DFT results

Y$_{4}$PtPS$_{2}$ in P2/m by r²SCAN → spectral position of the reflectivity minimum 640 nm, dip reflectance 19 %
Ba$_{6}$Ag$_{2}$Zn in Fmmm by r²SCAN+rVV10 → spectral position of the reflectivity minimum 480 nm, dip reflectance 37 %